First-principles data

formula; symmetry; system; functional; remark; surface energy [J m-2]
WC-type NbN(11-20) surface; -; film 8.9 angstroms in thickness; WC; doubtful: it includes the strain energy of another functional's geometry; 3.16
rhombohedral ScGaN2 (scandium gallium nitride); R-3m; (10-10) surface, film 5.4 angstroms in thickness; GGA-PBE; doubtful: it includes the strain energy of another functional's geometry; 1.33
tetragonal Cr3GeN(100) surface; P-421m; film 10.6 angstroms in thickness; GGA-PBE; doubtful; 2.13
orthorhombic PbHfS3 (lead hafnium sulfide); Pnma; (010) surface, film 7.6 angstroms in thickness; SevenNet-0 (machine-learned potential); -; 0.45